compound & system & functional & Wiberg bond index between Ca and the ligand's phosphoryl O & Wiberg bond index for Ca–O(aqua) \\
\hline
[Ca(C$_{2}$H$_{7}$O$_{7}$P$_{2}$)(H$_{2}$O)$_{5}$]⁺(aq) & distorted pentagonal bipyramidal, singlet, ligand bound by 2 phosphoryl O, protonated at alcohol O and phosphoryl O ×3; ligand, in any protonation state: 1-hydroxyethane-1,1-diphosphonate & ωB97M-V/SMD//B3LYP-D4 with no outer waters & 0.07 & 0.06 \\